Calculated properties

At the HSE06+SOC level, free holes in cesium gold selenide (CsAuSe3) (space group C2/c, no. 15) shows a peak relaxation-time-normalized power factor at 300 K of 8.0 ×10¹⁰ W/(m K² s), a peak relaxation-time-normalized power factor at 600 K of 22 ×10¹⁰ W/(m K² s) and a peak relaxation-time-normalized power factor at 900 K of 32 ×10¹⁰ W/(m K² s).
At the HSE06+SOC level, conduction electrons in AgSc(SeO4)2 (space group C2/m, no. 12) shows a peak relaxation-time-normalized power factor at 300 K of 5.6 ×10¹⁰ W/(m K² s), a peak relaxation-time-normalized power factor at 600 K of 18 ×10¹⁰ W/(m K² s) and a peak relaxation-time-normalized power factor at 900 K of 29 ×10¹⁰ W/(m K² s).
At the r2SCAN level, Ba2Cu2P2Te2O13 (space group C2/c) (at 300 K) shows a grain-interior phonon thermal conductivity parallel to a at 100 nm grain size of 1.7 W/m-K, a lattice thermal conductivity along the b axis within a single 100 nm grain of 0.48 W/m-K and a grain-interior phonon thermal conductivity parallel to c at 100 nm grain size of 1.3 W/m-K.
At the r2SCAN level, calcium molybdenum oxide (Ca3MoO6) (space group R-3, no. 148) shows a formation energy from the elements of -2.9 eV per atom.
At the r2SCAN level, barium lanthanum bismuth oxide (Ba2LaBiO6) (space group C2/m, no. 12) (remark: has imaginary modes) shows a most negative vibrational frequency of the lattice of -32 1/cm and a frequency of the highest phonon mode of 647 1/cm.
At the r2SCAN+U+rVV10 and HSE06 level, C3H3MnNaO6 (space group P213, no. 198) shows a maximum longitudinal piezoelectric coefficient e_33* of 0.10 C/m2, a largest longitudinal piezoelectric modulus d of 6.2 pC/N, a maximum shear piezoelectric coefficient d of 10.8 pC/N, a hydrostatic charge coefficient d_h (absolute value) of 0.0 pC/N, a maximum longitudinal piezoelectric voltage coefficient of 168 mV m/N and a largest squared thickness coupling factor of 1.1 %.
According to r2SCAN and r2SCAN+rVV10, zinc indium aluminum selenide (ZnInAlSe4) (space group I-4, no. 82) has an optical permittivity ε_opt of 6.24, a vibrational part of the static dielectric constant of 3.05, an index of refraction (n) of 2.50, a refractive index anisotropy (Δn) of 0.005, a sub-gap reflectivity R of 0.183 and an α_el of 27.1 Å³ per formula unit.
At the r2SCAN level, gallium aluminum sulfide (GaAlS3) (space group Cc, no. 9) (absolute temperature 300 K) shows a 50% quantile of the κ_L-weighted phonon frequency distribution of 48 1/cm and a 90% quantile of the κ_L-weighted phonon frequency distribution of 104 1/cm.